Calculated properties

Crystal, Symmetry, System, Theory, Result
RbAsS2, Cc, (010) in-plane biaxial strain of +2%, GGA-PBEsol, total (electronic + ionic) dielectric constant 8.2
AlAg2NaF6, R-3, -, HSE, calculated E_gap 4.42 eV